1. palladium, external pressure of 3 GPa: r2SCAN+SOC density of electronic states g(E) within roughly 0.2 eV on either side of the Fermi level 1.985 states/eV per atom, average v_F 2.931 10⁵ m/s
2. hexagonal MoPtS4 in P-6m2, no. 187: PBE density of electronic states g(E) within roughly 0.2 eV on either side of the Fermi level 0.498 states/eV per atom
3. PdNi3Si4 in Pm, -2% uniaxial strain along [001]: PBEsol density of electronic states g(E) within roughly 0.2 eV on either side of the Fermi level 0.265 states/eV per atom, strain energy E_s 2.385 meV per atom, uniaxial stress σ (positive in tension) -3.021 GPa
4. Zr2NCl in P-6m2, +2.4% biaxial strain in the (0001) plane, other dimensions held: PBE density of electronic states g(E) within roughly 0.2 eV on either side of the Fermi level 0.441 states/eV per atom, average v_F 3.559 10⁵ m/s, strain energy E_s 18.64 meV per atom, mean in-plane stress σ_∥ (positive = tensile) 7.896 GPa